Computed values

Compound  System  Functional  Remark  Segregation energy from the same sort of site in bulk RuAl (negative if bound) (most stable site) [eV]
RuAl (CsCl-type) Σ9[1-10](221) STGB with Cl on Al sites  areal solute density 1.25 atoms/nm²  r²SCAN  not checked against measurements  -1.19